First-principles data

- MgS (P63mc), +2% biaxial strain in the (0001) plane: PBEsol a-axis lattice constant 4.083 angstrom, c lattice constant 25.56 angstrom, crystallographic density Dx 2.029 g/cm³, average nearest-neighbor distance 2.454 angstrom, shortest center-to-vertex distance in the Mg coordination polyhedron 2.446 angstrom, distance from magnesium to the furthest atom in its first coordination sphere 2.473 angstrom [experiment: unstrained MgS (Fm-3m): density 2.68 g/cm³ (pycnometry)]
- rhombohedral TaNbCo4 (#166), magnetic ordering: ferromagnetic: PBEsol volume 12.3 Å³/atom